Simulation summary

YTa3O9 [#11], neutral V_O center by r2SCAN meta-GGA => ΔM_tot per vacancy 1.63 μB